Simulation summary

[LDA] LiHf2N3 (space group No. 12) (remark: doubtful): electron band mass = 0.60 m_e
[r²SCAN+D3(BJ)-ATM] K2PtSb2 (space group No. 63) (remark: doubtful): electron band mass = 0.16 m_e
[PBEsol] Y2Ag2ZrTiS8 (space group No. 12) (remark: doubtful: the gap is so narrow that the bands may be inverted): electron band mass = 0.32 m_e
[rVV10] In2S3 (space group No. 36), 2D form, 1 ML: electron band mass = 0.25 m_e